DFT-PBEsol predicts that grain boundary diffusion of Fe along the Σ7 (321)[-111] symmetric tilt boundary in fcc Al (remark: the same calculation in r2SCAN missed its lab check) has an activation enthalpy of diffusion in the [-111] direction, including any defect formation enthalpy of 1.38 eV and an activation enthalpy of diffusion in the [1-45] direction, including any defect formation enthalpy of 1.38 eV.

DFT-r2SCAN predicts that diffusion of Pd within the plane of the Σ3 (111)/[1-10] symmetric tilt GB of FCC Cu (remark: this method missed its lab check) has an activation enthalpy of diffusion in the [1-10] direction, including any defect formation enthalpy of 2.01 eV, an activation enthalpy of diffusion in the [11-2] direction, including any defect formation enthalpy of 2.01 eV, an activation energy in the easiest direction minus the bulk value of -0.06 eV and a Qgb,min − Q_bulk + E_seg of -0.05 eV.

RPBE predicts that Ti diffusion along the Σ5 (001) twist grain boundary in fcc Rh (remark: the same calculation in r2SCAN missed its lab check) has an activation enthalpy of diffusion in the [310] direction, including any defect formation enthalpy of 1.77 eV and an activation enthalpy of diffusion in the [-130] direction, including any defect formation enthalpy of 1.79 eV.

RPBE predicts that Zn diffusion along the Σ5 (210)[001] symmetric tilt grain boundary in bcc Mo (remark: the same calculation in r2SCAN missed its lab check; may depend on the cell's width) has an activation enthalpy of diffusion in the [001] direction, including any defect formation enthalpy of 2.44 eV, an activation enthalpy of diffusion in the [1-20] direction, including any defect formation enthalpy of 2.98 eV, an activation energy in the easiest direction minus the bulk value of -1.47 eV and a Qgb,min − Q_bulk + E_seg of -2.00 eV.

DFT-PBEsol predicts that grain boundary diffusion of W along the Σ5 (210)[001] symmetric tilt grain boundary in fcc Ir (remark: the same calculation in r2SCAN missed its lab check) has an activation enthalpy of diffusion in the [001] direction, including any defect formation enthalpy of 3.12 eV, an activation enthalpy of diffusion in the [1-20] direction, including any defect formation enthalpy of 3.45 eV, an activation energy in the easiest direction minus the bulk value of -2.04 eV and a Qgb,min − Q_bulk + E_seg of -2.15 eV.

DFT-PBEsol gives B diffusion along the Σ19 (116)[1-10] symmetric tilt grain boundary in bcc W (remark: the same calculation in r2SCAN missed its lab check; may depend on the cell's width) an activation enthalpy of diffusion in the [33-1] direction, including any defect formation enthalpy of 3.68 eV, an activation energy in the easiest direction minus the bulk value of -0.09 eV and a Qgb,min − Q_bulk + E_seg of -4.13 eV.

DFT-r2SCAN gives Hf diffusion along the Σ7 (21-30)[0001] symmetric tilt grain boundary in hcp Ru (remark: this method missed its lab check; may depend on the cell's width) an activation enthalpy of diffusion in the [0001] direction, including any defect formation enthalpy of 3.82 eV, an activation energy in the easiest direction minus the bulk value of -1.05 eV and a Qgb,min − Q_bulk + E_seg of -2.97 eV.

DFT-r2SCAN predicts that interphase-boundary diffusion of Mn along coincidence-matched Cu(111)/O-terminated α-Al2O3(0001) (13:4 coincidence cell, rotation angle 13.9°, Al2O3 strained by -4.2% and -4.2%) (remark: this method missed its lab check; an idealized interface; metastable, as the host can rebuild around the defect) has an activation enthalpy of diffusion in the [-101] direction, including any defect formation enthalpy of 1.36 eV, an activation enthalpy of diffusion in the [1-21] direction, including any defect formation enthalpy of 1.36 eV, an activation energy in the easiest direction minus the bulk value of -0.52 eV and a Qgb,min − Q_bulk + E_seg of -2.89 eV.

DFT-PBEsol gives Cl diffusion along the coincidence interface of Cu(111) with N-terminated WC-type TaN(0001) (matched at 4:3 surface cells, rotated by 30°, TaN strained by -0.6% and -0.6%) (remark: the same calculation in r2SCAN missed its lab check; an idealized interface) an activation enthalpy of diffusion in the [-101] direction, including any defect formation enthalpy of 0.88 eV, an activation enthalpy of diffusion in the [1-21] direction, including any defect formation enthalpy of 0.88 eV, an activation energy in the easiest direction minus the bulk value of -0.72 eV and a Qgb,min − Q_bulk + E_seg of -0.93 eV.